* CoCp2 adsorbed on amorphous SiO2 with 4.1 Si-CH3 per nm², coverage 0.69 per nm², intact: ωB97M-V//r2SCAN+rVV10 (remark: not checked against measurements; one small patch, and a learned potential made the glass) adsorption energy, defined as E(adsorbate/surface) − E(surface) − E(free adsorbate) -0.57 eV